DFT results

ZrSc$_{3}$, (0001)-oriented slab, about 8 Å thick, with Y for the outermost Sc / MGGAC / theoretical E$_{gap}$ 0.00 eV
Ta2CoAl3 in R-3m / PBEsol+DMFT / theoretical E$_{gap}$ 0.00 eV
Cr$_{2}$Ta in #227 / TM / D(E) averaged from about 0.4 eV below to about 0.4 eV above E$_{F}$ 1.034 states/eV per atom
Al$_{2}$AuZr in #123, Al$_{\mathrm{Au}}$[0] defect, 32-atom cell, from the pure elements / HSE06 (remark: doubtful: it includes the strain energy of another functional's geometry) / defect formation energy -0.25 eV
Sn$_{3}$Pt$_{2}$ in #194, vanadium dopant on a Sn site (6-fold site), 16.7% V / PBEsol+DMFT / maximum dynamically screened moment of a d shell in the paramagnetic state 2.217 μ_B / maximum equal-time d-shell moment 2.765 μ_B
(11$\bar{2}$0)-oriented Mg$_{2}$CaAsSb surface in #156, 13.5 Å film / HSEsol / E$_{vac}$ − E$_{CBM}$ 3.06 eV
ordered Ge$_{0.5}$SiSn$_{0.5}$C in #186, Sn$_{\mathrm{Ge}}$[0] defect, 36-atom cell, from the pure elements / r2SCAN / defect formation energy 1.66 eV
ZnRh$_{2}$B in #11, Rh$_{\mathrm{Zn}}$[0] defect, 32-atom cell, from the pure elements / PBEsol / defect formation energy 1.35 eV
(0001)-oriented AmCl$_{3}$ surface in #176, 8.2 Å film / r2SCAN / VBM depth below vacuum 6.26 eV
Pb$_{3}$S$_{2}$Se in #15 / r2SCAN (remark: doubtful) / m$_{h}$* (harmonic average over directions) 0.146 m_e
InZr$_{4}$C$_{2}$S in #187 / r2SCAN+D3(BJ) / theoretical E$_{gap}$ 0.00 eV
(11$\bar{2}$0)-oriented CuPt-ordered InP$_{0.5}$As$_{0.5}$ surface, 4.2 Å film / PBEsol / theoretical E$_{gap}$ 1.59 eV
VNaRb$_{2}$F$_{6}$ in #225 / PBEsol+DMFT / maximum dynamically screened moment of a d shell in the paramagnetic state 1.959 μ_B / maximum equal-time d-shell moment 2.079 μ_B
(100)-oriented TiSiSb surface in #129, 5.4 Å film / PBEsol+DMFT / maximum dynamically screened moment of a d shell in the paramagnetic state 0.293 μ_B / maximum equal-time d-shell moment 1.687 μ_B / quasiparticle mass enhancement 1/Z 1.186
(10$\bar{1}$0)-oriented GaZn$_{2}$Ca$_{3}$ surface in #164, 13.3 Å film / PBEsol / mean distance to the closest neighbouring atom 3.035 Å / separation of the film's two opposite outermost atomic planes 11.90 Å / shortest interatomic distance d$_{min}$ 2.912 Å
AlTi$_{5}$Sb$_{2}$ in #15 / vdW-DF-cx / D(E) averaged from about 0.4 eV below to about 0.4 eV above E$_{F}$ 0.950 states/eV per atom
ordered Hf$_{0.75}$Zr$_{0.25}$S$_{1.25}$Te$_{0.75}$ in #6, v$_{\mathrm{Hf}}$[0] defect (4-fold site), 24-atom cell, from the pure elements / MACE-MPA-0+D3(BJ) (machine-learned potential) / defect formation energy 5.24 eV
Pt$_{8}$V, (110)-oriented slab, about 12 Å thick, with Pd for the outermost Pt / PBEsol / D(E) averaged from about 0.2 eV below to about 0.2 eV above E$_{F}$ 1.103 states/eV per atom
(101)-oriented Ga$_{4}$V$_{2}$Zr surface in #139, 8.0 Å film / r2SCAN+D3(BJ)-ATM / vacuum work function 4.66 eV
Nb$_{2}$Ta$_{2}$N$_{5}$ in #8 / MS1 (remark: doubtful: it includes the strain energy of another functional's geometry) / formation energy from the elements -1.04 eV per atom
Ti2TaNbSe8 in Cm / r2SCAN (remark: doubtful: it includes the strain energy of another functional's geometry) / formation energy from the elements -0.86 eV per atom
MgZnO2 in Pmc21, neutral Mg vacancy (site 1 of 2), 32-atom cell / MS0 / net spin magnetisation per cell 2 μ_B / largest local spin magnetic moment μ$_{spin}$ 0.447 μ_B
Al$_{2}$CuCo$_{2}$ in #69 / r2SCAN / D(E) averaged from about 0.4 eV below to about 0.4 eV above E$_{F}$ 0.594 states/eV per atom / spin polarization near the Fermi level -53.32 % / largest local spin magnetic moment μ$_{spin}$ 1.497 μ_B
(100)-oriented ordered ZnS$_{0.8}$Se$_{0.2}$ surface in #119, 5.7 Å film / PBEsol+D3(BJ) / theoretical E$_{gap}$ 2.40 eV
(001)-oriented ULiN$_{2}$ surface in #141, 11.0 Å film / TASK / vacuum work function 1.11 eV
(110)-oriented OsCs$_{2}$Cl$_{6}$ surface in #225, 10.8 Å film / HSE06 / total magnetic moment per atom 0.22 μ_B/atom
WB, (100)-oriented slab, about 10 Å thick, with Fe for the outermost W / PBEsol / D(E) averaged from about 0.2 eV below to about 0.2 eV above E$_{F}$ 0.440 states/eV per atom / spin polarization near the Fermi level -19.62 % / largest local spin magnetic moment μ$_{spin}$ 1.782 μ_B
(100)-oriented Al$_{2}$BaS$_{4}$ surface in #97, 15.3 Å film / PBEsol / surface energy per unit area 0.25 J m⁻²
Cu2SnTe3 in Cm, Pt substituting for Sn, 1 in 5 / HSE06 / D(E) averaged from about 0.4 eV below to about 0.4 eV above E$_{F}$ 0.229 states/eV per atom
Fe$_{11}$Si in #65 / rMS-RPBEl / theoretical E$_{gap}$ 0.00 eV
(010)-oriented InCd$_{2}$CuSe$_{4}$ surface in #8, 10.5 Å film / vdW-DF2 (remark: doubtful: it includes the strain energy of another functional's geometry) / surface energy per unit area 0.33 J m⁻²
InLiP$_{2}$O$_{7}$ in #4 / DD-r2SCANH / theoretical largest energy gap near the Fermi level 8.757 eV / theoretical HOMO-LUMO gap 8.757 eV